First-principles data

When a Pb atom occupying a Hf lattice site in ScHfN2 (No. 123) (sublattice concentration 1/8) is calculated with SevenNet-l3i5 (machine-learned potential), the substitution energy E_sub is 6.32 eV. We ran HSE on the Hf2Zr7 (10-10) surface (No. 189) (film thickness 22.4 Å) (remark: doubtful: it includes the strain energy of another functional's geometry) and found that its surface energy is 1.88 J/m2. When Zn3CdSSe2Te (Ima2) is calculated with HSE, the mean Zn–neighbor distance (4 nearest neighbors) is 2.504 Å. We ran GGA-PBEsol on a Sb atom occupying a Bi lattice site in Ba2In2Bi2P (No. 12) (sublattice concentration 1/8) and found that its substitution energy E_sub is -0.06 eV. When the Au8Ag3Ga2 (110) surface (No. 65) (film thickness 13.9 Å) is calculated with r²SCAN, the average nearest-neighbour interatomic distance is 2.643 Å, the slab thickness between the outermost nuclei is 12.15 Å and the closest atom–atom distance is 2.487 Å. We ran HSE on the ordered MgZr0.5Ti0.5 (110) surface (No. 99) (film thickness 10.5 Å) (remark: doubtful: it includes the strain energy of another functional's geometry) and found that its surface energy is 1.41 J/m2. When ordered Ga0.75Al0.25As0.125Sb0.875 (No. 8) is calculated with HSE, the formation energy is -0.27 eV per atom. We ran GGA-PBEsol on Pb substituting for Sn in Ni3Sn (I4/mmm) (1 in 8) and found that its mean density of states in a window of roughly ±0.4 eV centred on EF is 0.950 states/eV per atom.